Simulation summary

[AM05] Al [Fm-3m], at 5 GPa (remark: doubtful: it includes the strain energy of another functional's geometry): relative enthalpy ΔH vs. the body-centered cubic structure = -110.3 meV atom⁻¹